Crystal	Space group	lab value	Theory	Mean electron mass [electron masses]
silver tetrachloropalladate (Ag2PdCl4)	Cmce, orthorhombic	-	r2SCAN meta-GGA	3.65
α-cesium lead triiodide	-	-	r2SCAN meta-GGA	0.22
alpha-aluminum oxide	-	-	r2SCAN meta-GGA	0.40
GaAlGeO5	Cc, monoclinic	-	r2SCAN meta-GGA	0.34
strontium peroxide (SrO2)	I4/mmm, tetragonal	-	r2SCAN meta-GGA	0.60
NbHSe2	P63/mmc	-	r2SCAN meta-GGA	0.65
Ruddlesden-Popper strontium orthostannate	I4/mmm, tetragonal	-	r2SCAN meta-GGA	0.37
Rb4V2O7	P-3m1, trigonal	-	r2SCAN meta-GGA	6.07
chalcopyrite cadmium germanium phosphide	I-42d, tetragonal	-	r2SCAN+rVV10	0.12
wurtzite zinc(II) oxide	-	electron mass = 0.27 m_e (mean value)	r2SCAN meta-GGA	0.21
KBaBi	Pnma, orthorhombic	-	r2SCAN meta-GGA	0.34
PWO (PbWO4)	Cc, monoclinic	-	r2SCAN meta-GGA	2.08
NaBeP	P63/mmc, hexagonal	-	r2SCAN meta-GGA	0.62
Zn6SiO8	P-42m, tetragonal	-	r2SCAN meta-GGA	0.30
In6Te2Se7	P31m, trigonal	-	DFT (PBE)	0.12
Na4CuAuAs2	Pmma, orthorhombic	-	r2SCAN+rVV10	0.18